DFT results

Task: estimate the transition-state theory on r2SCAN+rVV10 (no better than guessing on published processes) result for the initial uptake of (2,4-dimethylpentadienyl)(ethylcyclopentadienyl)ruthenium after the inhibitor butanal (100 Pa; a full layer wherever it stays) on bare TiN(100) versus amorphous Si3N4 with 4.3 NH2 and 4.3 NH per nm² (precursor at 10 Pa) (remark: this method missed its lab check on sticking probabilities; first steps on ideal surfaces, not a film's selectivity; one patch of a glass that a learned potential made; the slab has a lower form; this approach missed its lab check on selectivity; uptake on Si3N4 may be too low; uptake on TiN(100) may be too low).
Answer: log10 of the uptake rate ratio, TiN(100) versus Si3N4, 250 °C -45.1 and log10 of the uptake rate ratio, TiN(100) versus Si3N4, 350 °C -38.9